Calculated properties

| compound | system | method | remark | result |
|---|---|---|---|---|
| t-PbTiO3, 180° domain wall, (110) wall plane | - | r2SCAN+rVV10 | - | ⟨d(Pb)⟩ in the domain interior 2.644 angstrom; ⟨d(Ti)⟩ in the domain interior 1.929 angstrom; average lead bond length at the domain wall 2.838 angstrom; average titanium bond length at the domain wall 1.928 angstrom; average bond distance around Pb in the transition state of domain-wall migration 2.758 angstrom; average bond distance around Ti in the transition state of domain-wall migration 1.954 angstrom |
| EtSH adsorbed on α-cristobalite SiO2(101) with 4.9 F per nm² | associative (non-dissociative) adsorption at 0.61 nm⁻² | CCSD(T)-corrected RPA+rSE//r2SCAN+rVV10 | not checked against measurements | adsorption energy E_ads (negative = exothermic) -0.31 eV |
| gas-phase dissociative ionization e⁻ + BF3(NHMe2) → BF2(NHMe2) + F⁺ + 2 e⁻ | - | ωB97M-V//ωB97X-D3(BJ) | not checked against measurements | minimum energy thermochemically required for the reaction at 0 K 24.88 eV |
| aminated monoclinic HfO2(001), with 3.8 bridging NH2 and 3.8 bridging OH per nm² | reaction O-H* + SiMe3(NMe2) → O-SiMe3* + HNMe2 (SiMe3(NMe2) = (dimethylamino)trimethylsilane), 1.06 nm² cell, gas at 10 Pa | transition-state theory on r2SCAN+rVV10 | this method missed its lab check on sticking probabilities; a lower path may exist; the slab has a lower form; with estimated vibrations | log10 of the pre-exponential factor for the reaction from the adsorbed state in s⁻¹ at 250 °C 10.9; decadic logarithm of the rate coefficient in s⁻¹ for reaction out of the adsorbed state at 250 °C -10.2 |